Calculated properties

Calculations on a Pd-for-Hg substitution in β-mercury(II) sulfide (1 in 16) with OFR2 (remark: doubtful: the moment doesn't fit the electron count, so bands are partly filled on this k-mesh) yield a total spin magnetic moment of the cell of 0.962 μ_B and a largest local magnetic moment (spin contribution) of 0.419 μ_B.
With HSE06 hybrid DFT, we obtain for a Nb-for-Si substitution in α-cristobalite silicon(IV) oxide (12.5% Nb) (remark: doubtful: the cells may differ in a second way, such as a distortion that only some of them made, so their differences needn't come from the stated change) a calculated width of the largest electronic gap close to E_F of 3.569 eV and a calculated occupied-unoccupied gap of 2.865 eV. Experimentally, undoped SiO2 (amorphous, fused silica) has a band gap of 9.0 eV (298 K).
Calculations on a neutral C vacancy in Hf2Nb2CN3 in P4/mmm (32-atom cell, from the pure elements) with r2SCAN meta-GGA (remark: doubtful) yield a defect formation enthalpy ΔH_f of 0.51 eV.
Calculations on the (11-20) surface of rhombohedral AcTlSe₂ in R-3m, no. 166 (11.3 Å film) with DFT (PBEsol) yield an ionization potential of 3.94 eV.
With MS1, we obtain for trigonal GaAl₃As₂Sb₂ in P3m1, no. 156 (remark: doubtful: the gap is so narrow that the bands may be crossed or inverted) a calculated bandgap of 0.08 eV.
Calculations on NbRu3Ge2 in P4/mmm with DFT (PBEsol) yield a bulk modulus B_0 of 247 GPa.
Calculations on a Cl-for-O substitution (site 3 of 3) in monoclinic NaFeSe₂O₈ in C2/m, no. 12 (1 in 24) with DFT-LDA yield a calculated width of the largest electronic gap close to E_F of 0.414 eV and a calculated occupied-unoccupied gap of 0.000 eV.
With AM05, we obtain for a neutral N interstitial in Au2AgZn in P4/mmm (32-atom cell) a D(E) averaged from about 0.4 eV below to about 0.4 eV above E_F of 0.236 states/eV per atom.